r²SCAN on HSE06 geometries gives a substitutional ruthenium impurity at the germanium site in rutile germanium dioxide (space group P4_2/mnm) (charge 0, spin 1, about D2h symmetry, nucleus: Ge with 6 O at 1.86 to 1.92 Å, 2.91 Å from the atom with the most spin, mean of 2 alike) a germanium-73 quadrupole coupling constant (QCC) of -21.7 MHz and a spin density integrated over the atom's Voronoi cell of -0.003 electrons.